Simulation summary

Crystal; Space group; Case; Method; Density of states within about 0.4 eV of the Fermi level [states/eV per atom]
SrMgIn3; I-4m2; Pb substituting for In (5-fold site), 1 in 15; SCAN+rVV10; 0.294
Ca₂Ga₄IrPd₃; C222; Sn_{Ga} (site 1 of 3), 1 of 12 replaced; vdW-DF2; 0.447
GeSi₃TiZr; C222₁; V_{Zr}⁰, 36-atom supercell; DFT-LDA; 0.440
Ag₃AlCu₂; P3m1; Al_{Cu}⁰ (site 2 of 2), 24-atom supercell; DFT (PBEsol); 0.300